DFT results

formula & case & method & remark & transition level above valence band of 4H-SiC (+2/0) [eV] & transition level below conduction band of 4H-SiC (+2/0) [eV] & transition level above valence band of amorphous SiO2 (+2/0) [eV] & transition level below conduction band of amorphous SiO2 (+2/0) [eV] \\
\hline
near-interface carbon interstitial in SiO$_{2}$/4H-SiC(1$\bar{1}$00) & in SiO$_{2}$ (amorphous), d = 1.0 Å from interface 2, bonded neighbours 1 C + 3 Si and 1 C + 2 Si in charge states +2 and -2, respectively & HSE & one site in one model; includes a wider rearrangement of the stack; the defect moves or rebonds away from this site; not converged with the cell's size; its depth differs with its charge; this method missed its lab check & 0.21 & 2.93 & 2.68 & 4.79 \\